Calculated properties

Formula, Symmetry, Theory, Result
Li3YBr6, C2/m, r2SCAN+rVV10, ρ 3.82 g/cm^3; energy relative to the most stable decomposition products 11 meV/atom; cohesive energy 3.69 eV per atom
L12 NbZn3, Pm-3m, r2SCAN, solar absorptance of a flat surface 52 %; plasmonic quality factor −ε1/ε2 at 633 nm 0.00; optical reflectivity at a wavelength of 633 nm 36 %
K2NiP, Cmcm, r2SCAN, formation energy from the elements -0.34 eV per atom
CaSnSiS4, P2_1, HSE06, theoretical band gap 2.47 eV